Computed values

Formula; Space group; Case; Theory; Remark; Result
gaseous GeF2(NH2); -; name: amidodifluorogermanium; binary-encounter-Bethe (BEB) theory on Hartree-Fock orbitals with an ωB97M-V threshold; not checked against measurements; "10 eV total electron ionisation (EI) cross-section 0.0229 Å²; 12 eV total electron ionisation (EI) cross-section 0.162 Å²; 15 eV total electron ionisation (EI) cross-section 0.507 Å²; 20 eV total electron ionisation (EI) cross-section 1.47 Å²; 30 eV total electron ionisation (EI) cross-section 3.64 Å²; 50 eV total electron ionisation (EI) cross-section 5.81 Å²"
intermediate in the aqueous oxidation of the Si-Si bond of SiH(GeH3)2-SiH3 (a cluster model of SiGe) by HO2⁻; -; "3 further explicit waters, etchant at 1 mol/L, multistep oxidation; at this point: with the bond whole"; B3LYP-D4/C-PCM; -; length of the Si–Si bond to the leaving group 2.371 angstrom
gas-phase reaction GaBr3(OMe2) → GaBr3 + Me2O; -; -; a collision-limit estimate on ωB97M(2)//PBE0-D3(BJ); not checked against measurements; "log10 of the upper limit to the high-pressure-limit rate constant (s⁻¹) at 200 °C 7.2; log10 of the upper limit to the high-pressure-limit rate constant (s⁻¹) at 300 °C 9.1; log10 of the upper limit to the high-pressure-limit rate constant (s⁻¹) at 400 °C 10.4"
W5Si3; I4/mcm; off-center C on Si's site, the 8h Si site; r2SCAN; -; "ΔV_rel, 192-site supercell -4.8 Å3; d_min(defect–W) 2.29 angstrom; off-center displacement of the C defect atom 0.66 angstrom; Bader net charge of the carbon atom forming the defect -1.39 e"
gas-phase reaction e + Rh(PF3)2 → PF3⁺ + Rh(PF3) + 2e; -; -; PBE0-D3(BJ)//ωB97X-D3(BJ); not checked against measurements; thermochemical reaction threshold ΔE(0 K) 12.76 eV
near-interface Si dangling bond with two O and one Si back-bonds at SiO2 on Si(110); -; 1.4 Å into the amorphous SiO2 from interface 1, total charge 0, reaction: Si-H + HF → Si-F + H2; HSE06; "one path at one site in one model; not checked against measurements"; barrier for the forward reaction 1.55 eV
near-interface Si dangling bond (back bonds: 2 Si, 1 O) in a HfO2/SiO2/Si(001) stack; -; 0.5 Å into the Si from interface 4, the lower (001) face of Si against SiO2, total charge 0, reaction: Si-H + H′2 → Si-H′ + HH′; r2SCAN + transition-state theory with a kT/h prefactor; "one path at one site in one model; the same calculation in HSE06 missed its lab check"; "log10(k_rev/s⁻¹) with zero-point energy correction at 125 °C -15.7; log10(k_rev/s⁻¹) with zero-point energy correction at 400 °C -3.8"
amorphous In-Ga-Zn oxide (In:Ga:Zn = 2:2:1); -; "In atom (bonded to 6 O; 2.60 Å from the defect) at interstitial H (charge +1; as a hydroxyl; nearest metals In at 2.6 Å, Ga at 2.6 Å, In at 2.7 Å, Ga at 2.7 Å and Ga at 3.0 Å)"; r2SCAN; "not checked against measurements; a learned potential made the glass; without the cell's charged background, about 0.2 eV higher per unit of positive charge; with the core hole its sign may differ"; "initial-state In 1s core-level binding energy shift relative to the In average in the defect-free film 0.30 eV; initial-state chemical shift of the In 1s XPS binding energy from the same atom's defect-free value 0.41 eV"
Cu2O(100) with 5.6 bridging OH per nm² (a model of copper's native oxide), carrying the product of O-H* + RuO4 → O-RuO3(OH)*; -; reaction RuO3(OH)* + H2 → RuHO2(OH)2*, in-plane cell area 1.43 nm²; rev-vdW-DF2//r2SCAN+rVV10; "not checked against measurements; its electronic state is in doubt; the precursor's own reaction is doubtful"; E(adsorbed products) − E(separated reactants) -0.17 eV
amorphous InGaZnO4; -; "O atom (neighbours Ga at 1.90 Å (which has 4 O), In at 2.12 Å (5 O), In at 2.30 Å (5 O), In at 2.59 Å (6 O); 3.93 Å from the defect) at an O vacancy (charge +2; the missing O was bonded to 1 In, 1 Ga and 1 Zn; nearest metals In at 2.2 Å, Ga at 2.4 Å, Zn at 2.7 Å, Zn at 2.8 Å and In at 3.2 Å), 1 eV broadening, energy scale calibrated to ZnO's measured peak"; LAK with a full core hole on r2SCAN geometries; "not checked against measurements; a learned potential made the glass"; "X-ray absorption cross-section σ at O K-edge peak 1 of 2 1.43 Mb; O K-edge absorption cross section at the 2nd of 2 peaks 0.79 Mb"
SiClOC(CH3)(CHC(CH3)(O)) adsorbed on Co/Si-terminated CoSi(100); -; -; RPBE//rev-vdW-DF2; the same calculation in rev-vdW-DF2 missed its lab check; formation energy with gas-phase CH4, H2O, SiH4, HCl and H2 molecules as reference 4.93 eV
In-Ga-Zn oxide (amorphous, 1:3:6 metal atomic ratio); -; "Zn atom (bonded to 4 O; 2.95 Å from the defect) at an O vacancy holding one H (charge -1; as H on metal; the missing O was bonded to 1 In and 2 Zn; nearest metals Zn at 1.8 Å, In at 2.1 Å, Zn at 2.8 Å, Zn at 2.8 Å and Zn at 3.0 Å)"; r2SCAN; "such values missed their lab check; a learned potential made the glass; it may ionize in a larger cell; metals trap two of the electrons, and in HSE06 such forms are almost never as stable as charge +1"; "electric quadrupole interaction constant C_Q(⁶⁷Zn) -18.9 MHz; η (EFG) 0.16"
HfO2:Zr (Pca2₁, Zr on 25% of cation sites); -; no applied stress, random alloy modelled by one Hf24Zr8O64 SQS, single-domain, axis convention: 1 the longest axis, 3 parallel to P on the fluorite-referenced branch; LDA; not checked against measurements; "piezoelectric tensor component d33 -2.8 pm/V; piezoelectric tensor component d31 -1.2 pm/V; piezoelectric tensor component d32 -2.0 pm/V; piezoelectric tensor component d15 -1.7 pm/V; piezoelectric tensor component d24 7.7 pm/V; effective thin-film piezoelectric constant d33,f, clamped in plane, along c -3.89 pm/V"
electron-impact dissociative attachment of CHF2Cl gas forming CHF2 and Cl⁻; -; -; B2GP-PLYP-D3(BJ)//ωB97X-D3(BJ); not checked against measurements; thermochemical reaction threshold ΔE(0 K) 0.02 eV
a-SiO2 with an OH site density of 4.1 sites/nm²; -; "reaction [C4H6O2]H* + RuO4 → [C4H6O2]ORuO2(OH)* at a full inhibitor layer of butanoic acid (bound by nPrCOOH + OH* → C4H7O2* + H2O; 3.4 per nm²), in-plane cell area 1.45 nm²"; r2SCAN+rVV10; "not checked against measurements; one patch of a glass that a learned potential made; the slab has a lower form"; "ΔETS (vs. separated reactants) 0.56 eV; activation energy Ea referenced to the adsorbed state 1.13 eV; E(adsorbed products) − E(separated reactants) -1.43 eV"
gaseous InMe3(C2H4)⁺; -; doublet, cation of: (ethylene)trimethylindium; ωB97X-D3(BJ); -; "maximum Hirshfeld spin population on a single CH3 ligand 0.79; Hirshfeld spin population on the ethylene ligand 0.01"
isolated neutral B–Ca diatomic system; -; head-on impact, CM-frame energies, lowest electronic state obtained; scalar-relativistic CCSD(T); not checked against measurements; "distance of closest approach at 1 eV 1.872 angstrom; distance of closest approach at 3 eV 1.660 angstrom; distance of closest approach at 10 eV 1.267 angstrom; distance of closest approach at 30 eV 0.979 angstrom; distance of closest approach at 100 eV 0.727 angstrom; distance of closest approach at 300 eV 0.4947 angstrom"
Ge-H bond cleavage in Ge(GeH3)2(SiH3)-H (a cluster model of SiGe) by F⁻ in aqueous solution; -; direct reaction in 1 M etchant without forming an adduct, 3 extra explicit solvent waters; r2SCAN-D4/SMD//B3LYP-D4; "this method missed its lab check; the change with temperature is unreliable; ωB97M-V's barriers for Ge and SiGe are far above those from measured etch rates"; log₁₀(k_TST/s⁻¹) per bond (80 °C, [etchant] = 1 M) -11.9
adsorbate-free Ru (0001) facet; -; "surface Ru atom (bonded to 9 Ru, and to F of the adsorbate; level with the adsorbate-free surface's top heavy atom; one of 3 alike) beside intact adsorbed HfF4, coverage = 0.99/nm2"; r2SCAN ΔSCF on r2SCAN+rVV10 geometries; its lab check passed, but had no case like this; "binding energy Eb of the ruthenium 3d5/2 level with respect to the Fermi energy after calibration to one experimental line 279.82 eV; EB(Ru 3d5/2) − EB(substrate Ru 3d5/2) -0.17 eV; Ru 3d5/2 initial-state shift vs. the substrate line -0.10 eV; ΔBE_final(Ru 3d5/2) vs. substrate peak -0.07 eV"
HCl adsorbate on bixbyite Y2O3(111) bearing 9.3 F per nm² from fluorination; -; molecular adsorption, coverage 0.52 nm⁻²; r2SCAN+rVV10; "not checked against measurements; one of several forms of this termination; at best metastable, as a reacted form is lower in r2SCAN+rVV10; a bond of the surface opens"; energy of adsorption, negative when adsorption is favorable -0.58 eV
AlMe3 adsorbed on Cu(100), with half a layer of Cl in fourfold hollows (c(2×2)); -; molecular adsorption, coverage 0.99 nm⁻²; rev-vdW-DF2; not checked against measurements; E_ads (vs. ½ Al2Me6) -0.02 eV
baddeleyite-type hafnium dioxide; -; Re_Hf center, net magnetization 1 μB (q = +2), 2 μB (q = +1); r2SCAN + one-dimensional multiphonon theory with HSE06 coupling; "the host also self-traps holes; such values missed their lab check badly, and real capture can be far faster"; direct nonradiative multiphonon hole capture cross section at T = 300 K, initial charge state +1 4.5e-19 cm²
the gas-phase reaction BH2I → BI + H2; -; -; RPBE//PBE0-D3(BJ); not checked against measurements; ΔrH(298 K) 266.4 kJ mol⁻¹
H_i defect in amorphous In-Ga oxide, cation ratio In:Ga = 1:5; -; 180-atom supercell, sample 4, EF at the CBM, referenced to ½H2; DD-PBE0; "a learned potential made the glass; not checked against measurements; includes a lasting rearrangement of the glass"; minimum E_form over sites (q = -1, hydroxyl next to 2 trapped electrons) -0.66 eV
a free-standing (001) film of 4 cation layers cut from tetragonal (P42/nmc) Hf0.5Zr0.5O2; -; indexed on a 3.6 × 3.6 × 5.2 Å cell, Hf and Zr in alternate planes, with 2 H2O taken up on each face per 26 Å² cell; r2SCAN on r2SCAN+rVV10 geometries; "not checked against measurements; it may have no barrier to the lower form; sensitive to the arrangement of H; only metastable"; absolute difference in E_vac between the top and bottom surfaces 0.57 eV
amorphous Ta2O5 with 4.7 OH per nm²; -; reaction O-H* + MoF6 → O-MoF5* + HF, 1.27 nm² cell, gas at 10 Pa; transition-state theory on optB88-vdW//r2SCAN+rVV10; "not checked against measurements; one patch of a glass that a learned potential made; other bonds change too; the slab has a lower form"; "Arrhenius-form activation energy for release of the gaseous product from the surface at 250 °C 0.41 eV; common logarithm of k_des in s⁻¹ for the volatile product at 250 °C 11.6"
ruthenium aluminide; Pm-3m; freestanding 0.78-nm-thick (111)-oriented thin film, thickness 9 atomic layers, two Al-terminated surfaces, plus an ordered top-side Cl adlayer, areal density 6.5 at./nm²; r2SCAN; not checked against measurements; energy of adsorption per chlorine atom from 1/2 Cl2, negative when bound, neglecting zero-point vibrations -2.66 eV
clean Si(100)-p(2×2) with buckled dimers; -; "O atom (bonded to C, and to Si of the surface; O-C 1.20 Å, O-surface Si 1.95 Å) of intact adsorbed Cr(CO)6, coverage = 0.85/nm2"; r2SCAN ΔSCF on r2SCAN+rVV10 geometries; "its lab check passed, but had no case like this; less sure, as electrons probably drifted into a level that the hole pulls down"; O 1s binding energy (referenced to the vacuum level of the adsorbate-free surface, calibrated to one measured line) 538.80 eV
gas-phase reaction Nb(OiPr)5 → NbH(OiPr)4 + Me2CO; -; -; transition-state theory on r2SCAN-D4//PBE0-D3(BJ); "not checked against measurements; the saddle lies below the separated products"; "log10 of the first-order rate coefficient at the high-pressure limit, in s⁻¹, at 200 °C -4.1; log10 of the first-order rate coefficient at the high-pressure limit, in s⁻¹, at 300 °C -1.1; log10 of the first-order rate coefficient at the high-pressure limit, in s⁻¹, at 400 °C 1.0"
bare (0001) face of cobalt; -; "reaction Ru(EtCp)2 → C14H17Ru* + H* (by C-H scission; Ru(EtCp)2 = bis(ethylcyclopentadienyl)ruthenium) at a full inhibitor layer of butanal (bound by butanal → C4H7O* + ½ H2; 6.1 per nm²), less one molecule per cell,, 1.47 nm² supercell, gas pressure 10 Pa"; transition-state theory on r2SCAN+rVV10; "not checked against measurements; the reference layer relaxed to a lower form; with estimated vibrations"; "Arrhenius activation energy of the surface reaction starting from the adsorbed state at 250 °C 1.22 eV; base-10 logarithm of the Arrhenius A factor for reaction from the adsorbed precursor state in s⁻¹ at 250 °C 13.1; log10(k/s⁻¹) from the adsorbed state at 250 °C 1.3; log10(k_rev/s⁻¹) at 250 °C 9.2; log10 of the reaction probability at 250 °C -13.8"
cyclic C(C)CHCHCHCHCH adsorbed on the Mo(110) surface; -; -; RPBE//rev-vdW-DF2; the same calculation in rev-vdW-DF2 missed its lab check; energy of formation from CH4(g) and H2(g) 7.80 eV
pristine NiAl(110); -; reacted COS (split into CO (on Ni) and S (on Al and Ni)), coverage = 1.08/nm2; r2SCAN on r2SCAN+rVV10 geometries; other products may be lower; Φ (with adsorbate) 4.99 eV